Simulation summary

[DFT-r2SCAN] α-Al2O3, Cl_O-Ga_Al complex, ground-state structure at each charge state q (remark: not checked against measurements): relaxation volume in charge state -1 with the Fermi level at the valence band maximum = 24.8 Å^3, relaxation volume for q = -1, E_F at the CBM = 16.8 Å^3, strain derivative of the defect formation energy, dE_f/dε, for biaxial tension in the (001) plane, q = -1, E_F at the VBM = -805 meV/%, strain sensitivity of the defect formation energy under [100] uniaxial tensile stress, signed minimum over orientations (q = -1, Fermi level at VBM) = -318 meV/%, max. dE_f/dε over orientations (uniaxial stress ∥ [100], tensile ε > 0, q = -1, E_F = E_VBM) = -249 meV/%
[RPBE//rev-vdW-DF2] reaction Co(acac)3* → Co(CH3C(O)CHC(CH2)O)(acac)2* + H* on Co/Si-terminated CoSi(100) precovered with 3.8 I per nm², 1.56 nm² cell, acac: acetylacetonate (remark: the search may have missed a lower arrangement of the layer; any barrier to entering the layer is left out): E_TS − E(gas-phase reactant) = 3.75 eV
[HSE06 ΔSCF on r²SCAN geometries] wurtzite GaN, Be_Ga-v_N complex, charge +2, atom: Ga with 3 N at 1.86 to 1.87 Å, 2.3 Å from the defect (remark: such values missed their lab check, which had only other elements): Ga 2p BE shift vs. pristine crystal = 1.73 eV
[DFT (LDA)] Hf0.5Zr0.5O2 (polar orthorhombic, Pca2_1) co-doped with Al on 6.25% and Ti on 3.12% of cation sites, with charge-compensating vacancies on 1.56% of the O sublattice, stress-free, one SQS (Zr15Hf14Al2TiO63), homogeneous switching, polar layers become spacers and spacers become polar (remark: the same calculation in r2SCAN+rVV10 missed its lab check; real films switch at far lower fields): intrinsic E_c from the steepest slope of the path (forward) = 7.4 MV/cm, intrinsic switching field from the maximum slope of the energy path, backward = 5.9 MV/cm
[detailed balance with unit sticking on r²SCAN+rVV10//rev-vdW-DF2] AlHI2 on Al-terminated D0₂₃-ZrAl3(110) (remark: the same calculation in rev-vdW-DF2 missed its lab check on binding energies): log10 k_des (s⁻¹) at 200 °C = -11.0, log10 k_des (s⁻¹) at 300 °C = -6.1, log10 k_des (s⁻¹) at 400 °C = -2.7
[DFT-r2SCAN] interfacial diffusion of Mg at the Cu(111)/Ti(0001) coincidence interface, CSL-type match of 4:3 surface cells, in-plane rotation 30°, Ti strain -0.6% and -0.6% (remark: this method missed its lab check; an idealized interface): activation energy for diffusion along [-101] (including any defect formation energy) = 1.61 eV, activation energy for diffusion along [1-21] (including any defect formation energy) = 1.61 eV
[DFT-PBEsol] amorphous InGaZnO4 with 6.9 OH per nm², band of the antisymmetric deformation of CH3 bonded to Sn (6 modes per cell) at the reacting site before the step O-SnMe3* + H2O → O-SnMe2(OH)* + CH4 (earlier: SnMe4 binds at O-H and loses Me as CH4), 1.2 nm² cell (remark: not checked against measurements; one small patch, and a learned potential made the glass): out-of-plane IR intensity per cell = 7.8 km/mol
[DD-PBE0 on HSE06 geometries] MgO [Fm-3m, no. 225], Sc_Mg-Sc_Mg complex, charge 0, spin 1, about D2h symmetry, nucleus: O with 6 Mg at 2.06 to 2.11 Å, 4.77 Å from the atom with the most spin, mean of 4 alike: ¹⁷O Fermi contact term = -0.31 MHz, anisotropic ¹⁷O hyperfine coupling constant b (A∥ = a + 2b) = -0.07 MHz, e²qQ/h for ¹⁷O = 0.15 MHz, site spin magnetisation (Voronoi-cell integration) = 0.000 electrons